Computed values

Ca₁₅CrS₁₆ (I4/mmm)
functional: r²SCAN
calculated band gap: 0.57 eV

Sr₂AgO₂Cl (R-3m)
functional: HSE06
calculated band gap: 4.26 eV

SrIr₂Si₂ (I4/mmm)
functional: r2SCAN+rVV10
calculated band gap: 0.00 eV

wurtzite aluminum nitride (P6₃mc)
functional: an optimally tuned hybrid
calculated band gap: 6.50 eV
experimental value: band gap = 6.02 eV (wurtzite, 298 K)

YTa3O9 (Pmc21)
functional: r²SCAN
calculated band gap: 3.62 eV

NbSi₃₁ (I-43m)
functional: HSE06
calculated band gap: 0.00 eV

Sc₂Au (Pnma)
functional: LDA
calculated band gap: 0.00 eV

BaGaSiH (P3m1)
functional: HSE06
calculated band gap: 0.98 eV